Simulation summary

Crystal & Space group & Case & Theory & Remark & Density of states within about 0.2 eV of the Fermi level [states/eV per atom] \\
\hline
lanthanum monoantimonide (LaSb) & P4/mmm & (110) surface plane, film thickness 14.6 Å & MGGAC & doubtful & 0.396 \\